{"formula": "InBaSiH", "sg": "R-3m", "xc": "r2SCAN+rVV10", "net moment [μB/atom]": 0.00}
{"formula": "Pt7Li", "sg": "Fm-3m", "xc": "PBE", "net moment [μB/atom]": 0.00}
{"formula": "AlYF6", "sg": "R-3m", "xc": "r²SCAN", "net moment [μB/atom]": 0.00}
{"formula": "PtRaSi", "sg": "P-6m2", "xc": "r²SCAN", "net moment [μB/atom]": 0.00}
{"formula": "Sn4Pb5Te10", "sg": "R-3m", "xc": "r²SCAN", "net moment [μB/atom]": 0.00}
{"formula": "Ba2H2Te", "sg": "P-3m1", "xc": "r²SCAN", "net moment [μB/atom]": 0.00}
{"formula": "ZrScO2Br2", "sg": "Pmm2", "xc": "HSE06+D3", "net moment [μB/atom]": 0.00}
{"formula": "HgW12C11", "sg": "P-6m2", "xc": "r²SCAN", "net moment [μB/atom]": 0.00}
{"formula": "Pb2MoTi2", "sg": "P4/mmm", "xc": "r²SCAN", "net moment [μB/atom]": 0.00}
{"formula": "AcGaO3", "sg": "R-3c", "xc": "r²SCAN", "net moment [μB/atom]": 0.00}
{"formula": "TlGeON", "sg": "Pca21", "xc": "HSE06+D3", "net moment [μB/atom]": 0.00}
{"formula": "In2BaGeTe6", "sg": "C2/m", "xc": "r2SCAN+rVV10", "net moment [μB/atom]": 0.00}
{"formula": "TlGdO2", "sg": "R-3m", "xc": "r²SCAN", "net moment [μB/atom]": 0.00}
{"formula": "Bi5Au3Sb", "sg": "P31m", "xc": "r2SCAN+rVV10", "net moment [μB/atom]": 0.00}
{"formula": "Hg2(SO3)(SO4)", "sg": "Pm", "xc": "r²SCAN", "net moment [μB/atom]": 0.00}
{"formula": "Sn3AuBa", "sg": "I4mm", "xc": "PBE", "net moment [μB/atom]": 0.00}
{"formula": "PtTe2", "sg": "P-3m1", "xc": "vdW-DF-cx", "net moment [μB/atom]": 0.00}
{"formula": "PtSe", "sg": "R-3m", "xc": "r2SCAN+rVV10", "net moment [μB/atom]": 0.00}
{"formula": "Ag11As", "sg": "C2/m", "xc": "PBEsol", "net moment [μB/atom]": 0.00}
{"formula": "Al3RuNi2Sm3", "sg": "P-62m", "xc": "r²SCAN", "remark": "4f moments left out", "net moment [μB/atom]": 0.00}
{"formula": "NbGeAs", "sg": "P4/nmm", "xc": "r²SCAN", "net moment [μB/atom]": 0.00}
{"formula": "NaMgAs", "sg": "P4/nmm", "xc": "r2SCAN+rVV10", "net moment [μB/atom]": 0.00}
{"formula": "KVO4H2", "sg": "Fdd2", "xc": "HSE06", "net moment [μB/atom]": 0.00}
{"formula": "Ba2Ir3Ag", "sg": "R-3m", "xc": "r²SCAN", "net moment [μB/atom]": 0.00}
{"formula": "In3Pd4Sm", "sg": "Im-3m", "xc": "r²SCAN", "remark": "4f moments left out", "net moment [μB/atom]": 0.00}
{"formula": "ReRh2Pt", "sg": "P4mm", "xc": "r²SCAN", "remark": "the magnetic order is undecided", "net moment [μB/atom]": 0.08}
{"formula": "CuBa2O2Br", "sg": "Pmmn", "xc": "r2SCAN+rVV10", "net moment [μB/atom]": 0.00}
{"formula": "antiperovskite CdNi3C", "sg": "Pm-3m", "xc": "PBEsol", "net moment [μB/atom]": 0.00}
{"formula": "CdGeO3 ilmenite", "sg": "R-3", "xc": "r²SCAN", "net moment [μB/atom]": 0.00}
{"formula": "Ga3TiHfSb", "sg": "Cmcm", "xc": "r²SCAN", "net moment [μB/atom]": 0.00}
{"formula": "YGd3O6", "sg": "R-3", "xc": "r²SCAN", "net moment [μB/atom]": 0.00}
{"formula": "CdBaGeS4", "sg": "Ama2", "xc": "PBEsol", "net moment [μB/atom]": 0.00}